DFT results

According to HSE06 ΔSCF, a Si atom (bonded to 1 O at 1.66 Å and 3 C at 1.88 to 1.90 Å; 0.6 Å into the 4H-SiC from the interface at the Si face (0001) of 4H-SiC) in a stack of SiO2 on 4H-SiC(0001) and (000-1) (model 3) (remark: atoms' shifts narrowly missed their lab check; one small model of the interface; the frozen core made Si's shifts 12% too large in test molecules) has a core-level Si 2p binding-energy shift (relative to the mean line inside the 4H-SiC) of 0.66 eV. At the B2GP-PLYP-D3(BJ)//ωB97X-D3(BJ) level, the gas-phase ion-pair formation e⁻ + BMeBr → BMe⁺ + Br⁻ + e⁻ (remark: not checked against measurements) shows a thermochemical threshold energy at 0 K of 8.72 eV. At the optB88-vdW//r²SCAN+rVV10 level, the reaction C4H12NSi* + H2 → C4H13NSi + H* at a full inhibitor layer of bis(dimethylamino)dimethylsilane (bound by SiMe2(NMe2)2 + H* → SiC4H12N* + C2H7N; 3.1 per nm²) on amorphous Ta2O5 with 4.7 OH/nm² (cell footprint 1.27 nm²) (remark: r2SCAN+rVV10 missed its lab check on layers' densities and losses; one patch of a glass that a learned potential made; the slab has a lower form) shows a reaction energy (from the separated reactants to the separated products) of 1.71 eV. According to transition-state theory on rev-vdW-DF2//r²SCAN+rVV10, PH3 adsorbed on clean Si0.5Ge0.5(100)-p(2×2) with buckled dimers (cell footprint 1.22 nm²) (remark: not checked against measurements; one random arrangement of the alloy) has a Arrhenius activation energy of molecular desorption (250 °C) of 0.92 eV, a log10 of the rate constant of molecular desorption in s⁻¹ (150 °C) of 4.7, a log10 of the rate constant of molecular desorption in s⁻¹ (250 °C) of 6.8, a log10 of the rate constant of molecular desorption in s⁻¹ (350 °C) of 8.2 and a log10 of the rate constant of molecular desorption in s⁻¹ (450 °C) of 9.2. According to harmonic transition-state theory on rev-vdW-DF2, the reaction Al(acac)(CH3)2* → Al(acac)(CH3)* + CH3* on Mo(321) (acac: acetylacetonate) (remark: this method missed its lab check on barriers; a stray imaginary mode, so a lower structure may lie near; the barrier may be far too high, as the path may not begin at the reactant's lowest pose; no saddle was found on the path) has a log10 of the forward rate constant in s⁻¹ (200 °C) of 6.8, a log10 of the forward rate constant in s⁻¹ (300 °C) of 7.9, a log10 of the forward rate constant in s⁻¹ (400 °C) of 8.7, a log10 of the backward rate constant in s⁻¹ (300 °C, per site at unit coverages) of 3.6 and a log10 of the reaction probability per collision from the gas (300 °C) of 0.0. According to RPBE//rev-vdW-DF2, NH2 adsorbed on Rh(111) precovered with 4.0 Cl per nm² (1.01 nm² cell) (remark: the same calculation in rev-vdW-DF2 missed its lab check on clean surfaces) has a formation energy (against NH3(g) and H2(g)) of 0.26 eV and a change in adsorption energy from the clean surface (positive if weaker) of 0.18 eV. At the ωB97M-V//ωB97X-D3(BJ) level, the gas-phase dissociative electron attachment e⁻ + CFBr2I → CFBrI⁻ + Br (remark: not checked against measurements) shows a thermochemical threshold energy at 0 K of 0.04 eV. According to r²SCAN, a tin-on-indium substitution in monoclinic Al7InN8 [Cm] (atomically ordered alloy) has a unpaired electrons (charge +1) of 0.0 and a unpaired electrons (charge 0) of 1. According to PBE0-D3(BJ)/SMD//B3LYP-D4 with 12 explicit outer waters, [In(NH3)(H2O)5]^3+ + NH3 <=> [In(NH3)2(H2O)4]^3+ + H2O (aqueous) (remark: the same calculation in ωB97M-V/SMD missed its lab check; the method's mean absolute error on like measurements is 2.2 log units) has a log10 of the binding constant at 25 °C of 2.7. At the DD-PBE0 level, interstitial N2 in low-density a-InGaZnO4 (5.53 g/cm³) (at a void-edge site hosting molecular N2 at q = 0, neither N coordinated to a metal, EF = EC, N2 gas reference) (remark: a learned potential made the glass; not checked against measurements; without dispersion; one site in one model) shows a formation energy (charge 0) of 0.11 eV. According to r²SCAN+rVV10, the aminated m-HfO2(001) surface with 3.8 bridging NH2 and 3.8 bridging OH groups per nm², following uptake of 5.7 HCl molecules per nm² (simulation cell with a 1.05 nm² cross-section parallel to the surface) (remark: a rebuilt layer, which a real surface needn't reach; the starting surface has a lower form) has a highest occupied level of the slab's upper half (relative to vacuum) of -6.20 eV and a lowest unoccupied level of the slab's upper half (relative to vacuum) of -2.69 eV. According to LC-ωPBE-D3(BJ)/SMD//B3LYP-D4 with no outer waters, the aqueous conversion of [Fe(NH2OH)(H2O)5]²⁺ (octahedral, quintet, ligand bound by 1 O on N, protonated at amine N) to [Fe(NH2OH)(H2O)4]²⁺ (trigonal bipyramidal, quintet, ligand bound by 1 O on N, protonated at amine N) (balanced by liquid water; ligand, in any protonation state: hydroxylamine) (remark: not checked against measurements) has a standard Gibbs energy change at 25 °C of 7.2 kJ/mol. At the HSE06 on r²SCAN+rVV10 geometries level, polar orthorhombic (Pca21) ZrO2 with Mg on 3.12% of the cation sites and compensating vacancies on 1.56% of the O sites ((111) film at -3% biaxial strain, one quasi-random Zr31MgO63 cell, lowest unconstrained path found for polarization reversal in 32 formula units) (remark: not checked against measurements; the path passes a structure below both polar states) shows a switching barrier of 23.9 meV per formula unit. At the HSE06 on r²SCAN+rVV10 geometries level, wurtzite Al0.75Sc0.25N with Zr on 12.5% of the cation sites and compensating vacancies on 4.17% of the cation sites (stress-free, one quasi-random Al28Sc12Zr6N48 cell, lowest unconstrained path found for polarization reversal in 48 formula units) (remark: not checked against measurements) shows a switching barrier of 37.3 meV per formula unit. At the r²SCAN + T-matrix and Boltzmann transport level, a niobium-on-indium substitution in ZB indium monophosphide (defects of charge +2 at 1 × 10²⁰ cm⁻³, no scattering by free electrons or holes) (remark: this method missed its lab check on dopants that give free carriers; the defect's scattering is probably a little low) shows a lattice thermal conductivity at 300 K (with only the defect's force-constant change) of 25.3 W/(m K). At the r²SCAN level, an H atom (of a hydroxyl; nearest O at 1.002 and 1.69 Å; its O has In at 2.09 Å (which has 6 O), In at 2.15 Å (6 O)) at interstitial H (charge +1; as a hydroxyl; nearest metals In at 2.5 Å, In at 2.5 Å, In at 3.0 Å, In at 3.0 Å and In at 3.0 Å) in amorphous multicomponent oxide with In, Ga and Zn cations in a mole ratio of 5:1:3 (remark: such values missed their lab check, which had only other elements; a learned potential made the glass) shows a quadrupole coupling C_Q of ²H of 0.190 MHz and a field-gradient asymmetry η of 0.12. At the harmonic transition-state theory on RPBE//rev-vdW-DF2 level, the reaction Ti(CH3CH(CH3)OH)(CH3CH(CH3)O)3(NH2)* → Ti(CH3CH(CH3)O)3(NH2)* + CH3CH(CH3)OH* on N/Ti-terminated TiN(100) shows a log10 of the forward rate constant in s⁻¹ (200 °C) of 8.5, a log10 of the forward rate constant in s⁻¹ (300 °C) of 9.5, a log10 of the forward rate constant in s⁻¹ (400 °C) of 10.1 and a log10 of the backward rate constant in s⁻¹ (300 °C, per site at unit coverages) of 5.6. At the LAK on r²SCAN geometries level, an In atom (bonded to 6 O; 3.68 Å from the defect) at an O vacancy (charge 0; the missing O was bonded to 2 In and 1 Ga; nearest metals Ga at 1.7 Å, In at 1.9 Å, In at 2.0 Å, Ga at 3.7 Å and In at 3.7 Å) in amorphous In-Ga-O with In:Ga = 1:1 (remark: such values missed their lab check, which had only other elements; a learned potential made the glass; the structure isn't a minimum in HSE06; the sign means little, as η is near 1) shows a quadrupole coupling C_Q of ¹¹⁵In of 150 MHz. According to r²SCAN+rVV10, gadolinium-doped tetragonal Hf0.5Zr0.5O2 (space group P42/nmc) with Gd on 6.25% of its cation sites and compensating vacancies on 1.56% of its O sites (zero stress, one Hf15Zr15Gd2O63 special quasirandom structure (SQS)) (remark: the tetragonal cell is distorted, and is tetragonal only on average; the cell is held, and may deform if free; the atoms moved further after the cell was relaxed, which leaves some stress) has an effective polar phonon frequency of 220 cm-1. According to DD-r²SCAN, a ruthenium-on-zirconium substitution in monoclinic zirconium(IV) oxide [P21/c] (net magnetization 2 μB (q = 0), 1 μB (q = -1)) (remark: such values missed their lab check) has a vertical emission energy if radiative (electron capture at charge 0) of 1.98 eV and a vertical photoionization energy (electron release from charge -1) of 3.73 eV. According to r²SCAN, ZrO2:Cr (Pca2₁, 18.8% cation-site substitution, 4.69% of O sites vacant for charge balance) (zero stress, one Zr26Cr6O61 special quasirandom structure (SQS)) (remark: not checked against measurements; the polar phase is strongly distorted) has a mean optical permittivity of 5.10. At the CCSD(T)//PBE0-D3(BJ) level, the gas-phase reaction Al(EtCp) → Al + EtCp (remark: not checked against measurements) shows a reaction enthalpy at 298 K of 380.6 kJ/mol. According to HSE, oxygen vacancy with incorporated nitrogen near the interface between amorphous Al2O3 and the amorphous InGaZnO4 beneath it (0.6 Å into the a-Al2O3 from interface 1) (remark: one site in one model) has a net spin moment (charge state +2) of 1 μB, a length of the N atom's shortest bond, to O (charge state +2) of 1.321 Å, an intrinsic atomic orbital (IAO) charge of the N atom (charge state +2) of -0.28 e and a largest Hirshfeld spin of one atom, on N (charge state +2) of 0.61 μB. At the ωB97X-D3(BJ) level, gaseous Si(NMe2)(OMe)2⁺ (singlet, cation of: (dimethylamido)dimethoxosilicon) shows a zero-point energy of 4.667 eV. According to B2GP-PLYP-D3(BJ)//ωB97X-D3(BJ), the gas-phase dissociative ionization e⁻ + TiCl3(OtBu) → TiCl2(OtBu)⁺ + Cl + 2 e⁻ (remark: not checked against measurements) has a thermochemical threshold energy at 0 K of 11.84 eV. At the GGA-PBEsol level, perovskite NaTaO3 ((001) film at -3% biaxial strain, space group Pna21, pseudocubic axes a ≤ b) (remark: not checked against measurements; the cell is polar, so this may be a frozen ferroelectric's response; the soft mode is very sensitive to the pseudopotentials) shows an ionic polarization from formal charges of 13.3 μC/cm². At the PBE0-D3(BJ)/SMD//B3LYP-D4 level, the aqueous cleavage of the Ge-H bond of GeH(GeH3)2-H (a cluster model of germanium) by water (helped by H3PO4) (with 3 extra water molecules treated explicitly, 1 mol L⁻¹ etchant, direct pathway involving no adduct) (remark: this method missed its lab check; the change with temperature is unreliable; ωB97M-V's barriers for Ge and SiGe are far above those from measured etch rates) shows a log10 of the Eyring rate per bond in s⁻¹ (80 °C, 1 mol/L of etchant) of -11.1 and a log10 of the Eyring rate per bond in s⁻¹ (160 °C, 1 mol/L of etchant) of -8.5. At the transition-state theory on HSE06-D3(BJ)//r²SCAN+rVV10 level, the reaction O-H* + Si(nPr)Cl3 → O-Si(nPr)Cl2* + HCl (Si(nPr)Cl3 = trichloro(propyl)silane) on amorphous SiO2 with 4.1 OH per nm² (1.45 nm² cell, gas at 10 Pa) (remark: r2SCAN+rVV10 missed its lab check on sticking probabilities; one patch of a glass that a learned potential made; the slab has a lower form) shows a Arrhenius activation energy of the reaction from the adsorbed state (250 °C) of 1.37 eV, a log10 of the rate constant of the reaction from the adsorbed state in s⁻¹ (250 °C) of -1.8, a log10 of the reverse rate constant in s⁻¹ (250 °C) of -3.2 and a log10 of the reaction probability per collision (250 °C) of -11.1. According to r²SCAN-D4//ωB97X-D3(BJ), the gas-phase ion-pair formation e⁻ + EtSH → CH3CH2S⁺ (rearranged) + H⁻ + e⁻ (parent molecule: ethanethiol) (remark: not checked against measurements) has a thermochemical threshold energy at 0 K of 10.04 eV. At the RPBE level, diffusion of the Al self-interstitial in bulk θ-CuAl2 (remark: the same calculation in r2SCAN missed its lab check; the defect's lowest form includes an antisite, and might come apart) shows a migration barrier of 0.72 eV. At the r²SCAN+rVV10 level, the reaction Ru(tmm)(CO)3 → Ru(tmm)(CO)2* + CO (Ru(tmm)(CO)3 = tricarbonyl(trimethylenemethane)ruthenium) at a full inhibitor layer of butanethiol (bound by BuSH + OH* → C4H9S* + H2O; 5.6 per nm²), less one molecule per cell, on native copper oxide modeled as Cu2O(100) with 5.6 bridging OH nm⁻² (cell footprint 1.43 nm²) (remark: not checked against measurements; from a constrained structure, not a true saddle) shows a transition-state energy (relative to the separated reactants) of 3.24 eV, an activation barrier (from the adsorbed state) of 3.78 eV and a shift of the transition-state energy by the inhibitor (inhibited less uninhibited surface, each at its best site) of 2.77 eV. At the TASK on r²SCAN geometries level, tantalum-doped R3m InGaZnO4 with a dopant concentration of 1.4×10²¹ cm⁻³ (11.1% of the indium sites) (crystal with separate Ga and Zn layers, neutral dopants in a periodic supercell, undoped r2SCAN lattice parameters, without SOC) (remark: the same calculation in HSE06 missed its lab check; its carriers are neither clearly free nor bound) shows a calculated change in the band gap on doping (between the host-like band edges) of -0.089 eV.